Relaxed structures from a DFT study of Si on Hf's site near the interface of monoclinic HfO2(001) on amorphous SiO2

They can include metastable forms and reference structures, such as a clean host or a free molecule. Learned potentials proposed many of the starting structures, and made any amorphous part.

A periodic cell (Hf99O356Si79, charge +2), relaxed in HSE06:
534
Lattice="11.5873 11.5557 0 -11.3424 11.5557 0 0 0 26.6217" pbc="T T T"
O 2.902 8.7 0.018
O -0.96 1.848 0.118
O 0.544 4.112 0.066
O -3.503 8.841 0.112
O 7.95 8.863 0.121
O -8.008 11.341 0.09
O 3.452 11.366 0.083
O -0.851 13.407 0.102
O 0.642 15.663 0.053
O 3.009 20.217 0.095
O 1.307 18.316 0.223
O 1.262 6.769 0.287
O -5.142 15.711 0.281
O 6.284 15.716 0.324
O 0.608 9.326 0.511
O -8.552 13.873 0.472
O 2.907 13.889 0.51
O -1.71 16.882 0.526
O 0.722 20.884 0.515
O -1.804 5.315 0.56
O 5.553 7.069 0.642
O -3.881 11.821 0.606
O 7.584 11.826 0.647
Hf -5.766 11.394 0.652
Hf 5.697 11.427 0.672
Hf 3.649 6.875 0.8
O -6.003 7.026 0.767
Hf 3.671 18.352 0.948
Hf -1.459 9.039 0.978
Hf -1.332 20.594 0.971
Hf 0.796 2.244 1.209
Hf 0.904 13.826 1.21
Hf -3.704 4.501 1.259
Hf -6.567 14.721 1.3
Hf -3.566 16.076 1.253
Hf -2.222 12.366 1.395
Hf 9.254 12.364 1.419
Hf 4.842 14.766 1.389
Hf 2.411 10.159 1.499
Hf 0.136 5.618 1.607
Hf -9.057 10.114 1.55
Hf 0.252 17.17 1.584
O 3.674 4.972 1.654
Hf -4.639 8.005 1.676
Hf 6.85 8.022 1.689
O -10.141 11.896 1.787
O 1.313 11.913 1.772
O -3.042 14.266 1.819
O 8.439 14.259 1.837
O 3.741 16.476 1.772
O -5.611 9.742 1.89
O 5.835 9.735 1.899
O -0.799 7.389 2.044
O -0.716 18.932 2.016
O -5.843 13.019 2.326
O -1.342 10.718 2.395
O 10.134 10.716 2.413
O 5.6 13.03 2.375
O 0.922 3.782 2.54
O -3.707 6.183 2.476
O 3.247 8.392 2.503
O 1.025 15.359 2.546
O -3.612 17.741 2.489
O -8.182 8.377 2.572
O -2.841 8.682 2.731
O 8.618 8.688 2.733
O -0.534 13.338 2.732
O -0.636 1.781 2.76
O -7.61 10.979 2.792
O 3.846 10.973 2.78
O -5.077 15.602 2.822
O 6.434 15.593 2.84
O 1.797 17.844 2.83
O 1.63 6.265 2.983
O -7.796 14.376 3.096
O 1.22 9.8 3.225
O 3.657 14.416 3.23
O -1.029 16.693 3.228
O -1.134 5.135 3.257
O -3.201 12.13 3.282
O 8.276 12.139 3.308
O 1.379 21.326 3.281
Hf 2.752 4.611 3.445
O 5.816 7.549 3.46
O -5.571 7.587 3.496
Hf 0.305 11.617 3.65
Hf -1.988 6.984 3.722
Hf 4.809 9.331 3.724
Hf -6.628 9.356 3.748
Hf -11.118 11.584 3.658
Hf -4.202 13.863 3.674
Hf 7.254 13.856 3.697
Hf 2.737 16.19 3.7
Hf -1.846 18.543 3.719
Hf 1.683 8.065 4.03
Hf -7.366 12.614 4.017
Hf 4.078 12.621 4.024
Hf -2.795 10.322 4.102
Hf 8.665 10.322 4.115
Hf 1.895 19.505 4.134
Hf -0.636 3.382 4.161
Hf -5.151 5.699 4.182
Hf -0.494 14.938 4.159
Hf -5.049 17.245 4.19
O 2.047 12.349 4.41
O -9.411 12.428 4.422
O -2.588 3.087 4.524
O 4.187 5.446 4.548
O -4.808 10.027 4.466
O 6.644 10.011 4.451
O -2.504 14.621 4.504
O 4.448 16.945 4.489
O -0.24 7.548 4.588
O -0.111 19.131 4.571
O 1.448 3.896 5.037
O -0.917 10.557 5.039
O -5.493 12.887 5.02
O 5.966 12.855 5.033
O -3.235 5.916 5.135
O 3.51 8.125 5.132
O 10.55 10.622 5.056
O 1.419 15.202 5.106
O -3.171 17.518 5.117
O -7.815 8.259 5.164
O 4.356 10.643 5.339
O -7.087 10.74 5.346
O -0.202 13.035 5.329
O -0.256 1.558 5.371
O -2.49 8.367 5.402
O 6.736 15.309 5.399
O -4.764 15.359 5.379
O 2.191 17.64 5.418
O -2.373 19.956 5.384
O 1.486 5.162 5.754
O -7.764 13.677 5.847
O 1.338 8.936 5.911
O -3.191 11.311 5.918
O 8.274 11.299 5.938
O 3.709 13.581 5.905
O 1.49 20.551 5.916
O -0.861 15.962 5.955
O -0.879 4.292 6.086
O -5.502 6.586 6.058
O 5.932 6.591 6.081
Hf 1.618 1.74 6.336
Hf 6.27 10.948 6.293
Hf -5.179 10.954 6.299
Hf 1.706 13.287 6.288
Hf -3.01 4.05 6.391
Hf -0.592 8.521 6.38
Hf -2.871 15.608 6.353
Hf 4.047 17.905 6.385
Hf -0.477 20.174 6.357
Hf 3.974 6.345 6.456
Hf 3.093 9.635 6.744
Hf -8.347 9.651 6.75
Hf -1.435 11.955 6.709
Hf 10.029 11.983 6.727
Hf -6.031 14.3 6.716
Hf 5.425 14.293 6.727
Hf -3.774 7.335 6.804
Hf 0.893 16.619 6.795
Hf -3.628 18.915 6.812
O 2.123 11.423 7.03
O -9.3 11.47 7.05
Si 0.311 4.934 7.085
O -4.726 9.124 7.112
O 6.723 9.125 7.106
O -2.379 13.787 7.123
O 9.085 13.787 7.144
O 4.487 16.081 7.143
O 4.411 4.531 7.171
O -0.103 6.6 7.212
O -0.022 18.416 7.243
O 1.349 3.525 7.596
O -0.599 10.239 7.629
O -0.463 21.831 7.648
O 4.049 8.008 7.736
O -5.16 12.611 7.654
O 6.329 12.598 7.659
O 1.764 14.899 7.711
O -2.905 5.643 7.782
O -7.458 7.953 7.765
O -2.78 17.206 7.769
O -6.675 10.508 7.928
O 4.778 10.527 7.923
O 0.22 12.825 7.942
O 0.127 1.26 7.975
O -2.028 8.134 8.039
O -4.333 15.169 7.992
O 7.138 15.171 8.001
O 2.571 17.463 8.04
O -1.992 19.74 8.038
O 2.58 5.986 8.078
O 1.99 9.274 8.495
O -2.52 11.627 8.505
O 8.96 11.636 8.52
O -7.194 13.954 8.463
O 4.396 13.979 8.538
O 2.129 20.844 8.495
O -0.419 4.687 8.615
O -0.189 16.258 8.615
O -4.788 7.033 8.688
O 6.66 7.033 8.683
Hf 5.666 8.813 8.949
Hf -10.379 11.083 8.896
Hf 1.084 11.101 8.874
Hf -3.43 13.424 8.902
Hf 8.014 13.409 8.918
Hf 3.316 4.254 8.97
Hf -5.798 8.803 8.951
Hf 3.439 15.755 8.982
Hf -1.277 6.515 9.147
Hf -1.112 18.06 9.08
Hf 4.814 12.144 9.293
Hf -6.662 12.161 9.276
Hf 0.126 2.845 9.398
Hf -2.084 9.835 9.358
Hf 9.374 9.823 9.374
Hf 0.277 14.441 9.377
Hf -4.252 16.758 9.447
Hf -4.387 5.198 9.462
Hf 2.49 7.55 9.474
Hf 2.611 19.1 9.466
O -4.065 9.519 9.726
O 7.39 9.544 9.729
O -8.644 11.779 9.68
O 2.818 11.801 9.661
O -1.849 2.415 9.891
O 0.516 7.083 9.925
O -1.71 13.986 9.862
O -6.266 16.423 9.868
O 5.207 16.441 9.868
O 0.649 18.647 9.93
O 1.995 3.176 10.231
O -0.213 10.129 10.196
O -4.772 12.402 10.238
O -0.088 21.685 10.213
O 6.7 12.392 10.26
O 2.138 14.73 10.304
O -2.517 5.369 10.413
O -7.039 7.734 10.39
O 4.419 7.732 10.384
O -2.385 16.927 10.393
O -6.324 10.225 10.509
O 5.13 10.224 10.517
O 0.581 12.541 10.543
O -4.007 14.842 10.526
O 7.449 14.84 10.543
O 0.457 0.989 10.56
O 2.952 17.154 10.641
O 2.824 5.591 10.66
O -1.78 7.907 10.745
O -1.65 19.466 10.727
O -7.038 13.205 11.031
O 2.1 8.829 11.129
O 8.966 10.944 11.144
O -2.497 10.952 11.118
O 4.429 13.171 11.066
O 2.233 20.383 11.105
O -0.229 3.872 11.242
O -0.095 15.416 11.248
O -4.76 6.109 11.524
Hf -9.023 12.755 11.527
Hf 2.433 12.76 11.533
O -4.637 17.657 11.507
Hf -2.267 3.605 11.614
Hf 4.699 5.908 11.648
Hf -4.405 10.455 11.601
Hf 7.056 10.451 11.615
Hf -2.13 15.172 11.59
Hf 4.82 17.469 11.647
Hf 0.113 8.239 11.733
Hf 0.233 19.791 11.724
Hf -0.714 11.53 11.835
Hf 6.235 13.743 11.81
Hf -5.221 13.752 11.791
Hf -7.608 9.458 11.901
Hf 3.851 9.458 11.913
Hf 10.749 11.521 11.854
Hf 1.532 4.591 12.04
Hf 1.668 16.141 12.042
O -8.437 11.137 12.339
O 3.019 11.134 12.339
Hf -3.072 7.027 12.42
O 7.507 8.743 12.365
O -3.95 8.758 12.378
Hf -2.94 18.573 12.395
O -6.336 15.414 12.495
O 5.121 15.406 12.497
O 1.456 6.852 12.584
O 1.582 18.42 12.583
O -0.47 9.827 12.703
O -0.338 21.376 12.714
O 2.535 2.894 12.813
O -1.714 13.202 12.788
O 9.748 13.203 12.805
O 2.657 14.439 12.849
O -4.14 12.224 12.862
O 7.322 12.217 12.884
O -7.461 7.69 12.991
O 4.001 7.678 12.991
O -3.737 14.619 13.032
O -2.132 4.934 13.094
O -6.012 10.506 13.078
O 5.449 10.503 13.091
O 0.811 12.196 13.147
O 7.724 14.613 13.052
O -2.003 16.488 13.085
O -0.99 7.055 13.181
O -10.648 12.199 13.153
O -0.867 18.609 13.17
O 3.274 5.368 13.289
O 3.4 16.936 13.28
Si -7.36 14.662 13.538
Si 2.711 6.864 13.603
O -6.578 13.15 13.566
O 4.895 13.15 13.6
Si -3.102 13.255 13.642
Si 4.109 14.657 13.556
Si 2.835 18.431 13.601
O 0.451 4.761 13.652
Si 8.36 13.248 13.661
O 0.58 16.321 13.65
Si -0.769 17.124 13.944
Si -0.896 5.567 13.95
Si -6.317 11.61 14.227
Si 5.149 11.602 14.247
O 1.593 9.814 14.265
O 1.726 21.379 14.271
O -3.392 6.924 14.383
O -3.27 18.475 14.363
Si -10.634 11.282 14.478
Si 0.822 11.276 14.47
O 2.3 7.404 15.069
O -0.686 11.013 15.051
O 3.914 11.047 15.077
O 10.788 11.018 15.059
O -7.548 11.058 15.067
O -7.482 15.028 15.058
O 4.008 15.065 15.068
O 2.432 18.966 15.07
O -3.148 13.236 15.26
O 8.315 13.227 15.279
O -5.212 11.822 15.367
O 6.253 11.806 15.391
O -1.071 5.36 15.543
Si 1.607 8.796 15.542
O 8.98 9.094 15.541
O -0.941 16.925 15.54
Si 1.744 20.36 15.546
O -2.505 9.104 15.566
O -9.827 11.966 15.722
O 1.63 11.958 15.715
Si -3.231 7.656 15.796
Si -3.109 19.212 15.773
O 0.062 8.642 15.959
Si -1.116 9.771 16.015
O 0.201 20.206 15.968
Si -0.986 21.325 16.013
Si 7.004 12.94 16.247
Si -4.46 12.952 16.227
Si -8.559 11.133 16.308
Si 2.893 11.124 16.31
O -4.689 7.834 16.436
O 6.775 7.872 16.405
O -5.347 14.308 16.416
O 6.116 14.295 16.437
Si -6.747 15.141 16.481
Si 4.724 15.138 16.503
O 4.751 5.168 16.731
O -9 9.605 16.683
O 2.447 9.597 16.681
O 4.897 16.712 16.788
O -2.413 6.888 16.993
O -2.312 18.435 16.979
Si -1.199 5.832 17.083
Si -1.086 17.391 17.082
O -1.226 10.33 17.506
O 10.219 10.319 17.505
O -7.801 14.538 17.53
O 3.653 14.521 17.528
O 0.179 6.532 17.553
O -7.919 11.894 17.563
O 3.527 11.879 17.571
O 0.28 18.106 17.568
O -6.887 7.711 17.662
O 4.586 7.711 17.651
O -4.149 12.341 17.686
O 7.32 12.336 17.707
Si -5.379 8.317 17.795
Si 6.093 8.322 17.78
Si 4.215 6.149 17.91
O -5.136 9.902 17.854
O 6.322 9.907 17.881
Si 4.329 17.708 17.939
O 2.643 5.995 18.142
O 2.751 17.555 18.126
O -1.441 4.672 18.227
O -1.321 16.229 18.227
Si 3.197 13.245 18.386
Si -8.259 13.257 18.379
O 1.51 1.712 18.698
Si -4.434 11.085 18.702
Si 7.035 11.085 18.728
O 1.626 13.262 18.714
Si 1.214 6.357 18.774
Si 1.329 17.918 18.774
Si -1.403 10.592 19.075
Si 10.066 10.59 19.075
O 5.025 5.639 19.21
O -4.81 7.71 19.2
O 6.682 7.69 19.164
O 5.106 17.229 19.269
O -2.999 10.703 19.364
O 8.472 10.7 19.382
O 10.874 11.932 19.438
O -0.602 11.932 19.455
O 1.318 7.715 19.622
O 1.447 19.266 19.636
Si -0.741 4.373 19.692
O 0.665 5.174 19.725
O -7.363 13.288 19.703
O 4.1 13.276 19.706
Si -0.618 15.931 19.691
O 0.793 16.724 19.718
Si 0.394 1.466 19.849
O -0.724 9.387 19.922
O -5.523 11.376 19.853
O 5.956 11.387 19.887
Si 0.508 13.02 19.864
O -0.588 20.946 19.922
O -0.436 2.829 20.001
Si 6.171 6.423 20.021
O -0.32 14.387 20.009
Si -5.316 6.445 20.066
O -4.074 5.468 20.334
O -3.934 17.004 20.311
Si 0.719 8.912 20.492
O -9.634 10.117 20.46
O 1.815 10.114 20.462
Si 0.853 20.473 20.498
Si -6.513 12.336 20.68
Si 4.94 12.334 20.7
O -1.66 4.859 20.934
O -1.523 16.431 20.939
O 1.304 12.543 21.217
O -10.148 12.55 21.199
O 5.472 6.818 21.441
O -5.986 6.833 21.499
O -5.477 13.257 21.495
O 5.945 13.266 21.54
Si -2.995 16.572 21.547
Si -3.126 5.006 21.554
Si -9.255 11.235 21.582
Si 2.197 11.224 21.591
O -7.651 11.545 21.558
O 3.8 11.533 21.564
O 0.537 8.467 22.046
O -6.081 15.745 21.952
O 5.36 15.759 22.001
O -3.564 15.147 22.139
O 7.88 15.139 22.137
O 0.67 20.042 22.055
Si -5.064 14.549 22.341
Si 6.379 14.558 22.375
Si 5.049 5.692 22.517
Si 5.171 17.263 22.575
O -3.149 6.164 22.712
O -3.05 17.75 22.684
O 3.542 5.774 23.034
O -9.738 10.612 23.024
O 1.72 10.584 23.029
O 3.678 17.388 23.117
Si 0.742 9.315 23.401
Si 0.877 20.898 23.406
O -5.355 17.412 23.827
O -5.453 5.841 23.87
O -5.278 14.031 23.873
O 6.202 14.05 23.916
Si -4.052 6.593 23.998
O -0.685 9.807 23.958
Si -3.955 18.169 23.975
O -0.552 21.384 23.965
O -4.309 8.16 24.255
O 7.116 8.175 24.262
O -1.199 12.259 24.331
O 10.243 12.269 24.341
O -0.227 2.993 24.435
O 1.714 4.674 24.362
O -0.123 14.563 24.418
O 1.841 16.227 24.373
Si 3.229 5.161 24.501
O -3.175 10.42 24.502
O 8.286 10.415 24.504
O 1.305 8.371 24.593
O -7.814 12.982 24.564
O 3.664 13.017 24.583
Si 3.348 16.735 24.566
O 1.463 19.974 24.599
O -0.739 5.51 24.78
Si -1.646 10.771 24.798
Si 9.811 10.774 24.804
O -0.621 17.083 24.761
Si -6.534 13.979 24.854
Si 4.947 14.005 24.902
O -7.197 15.441 24.932
O 4.278 15.461 24.96
Si 0.342 4.363 25.074
Si 0.454 15.931 25.061
Si -0.375 1.616 25.211
Si -0.252 13.188 25.201
O -3.304 6.03 25.334
Si -4.167 9.405 25.288
Si 7.28 9.417 25.297
O -3.195 17.594 25.293
O 3.473 6.256 25.609
O -5.507 10.174 25.713
O 5.955 10.209 25.73
O -10.216 12.632 25.677
O 1.256 12.673 25.675
O 3.564 17.783 25.719
Si -1.766 6.214 25.798
Si -1.661 17.788 25.767
Si -8.578 12.654 25.956
Si 2.891 12.695 25.968
O -1.201 19.291 26.02
O -1.282 7.709 26.05
Si 1.388 8.229 26.189
Si 1.512 19.79 26.191
O -6.114 13.376 26.326
O -1.481 10.768 26.419
O 9.976 10.782 26.426
O 5.337 13.392 26.376
